Simulation summary

[r²SCAN] PdZrGe [P2₁/m, No. 11], (010) facet, t_film = 7.9 Å: surface energy = 2.07 J/m²
[PBEsol] Al₄N₃P [Pm, No. 6], C substituting for N (site 2 of 3), sublattice concentration 1/12: substitution energy = 3.02 eV
[MS-PBEl] MoNb₄CN₄ [P3m1, No. 156], neutral Nb vacancy (site 1 of 4), 40-site supercell: density of states within about 0.4 eV of the Fermi level = 0.187 states/eV per atom
[HSE06] Si6C5Ge [Pm]: density of states within about 0.4 eV of the Fermi level = 0.066 states/eV per atom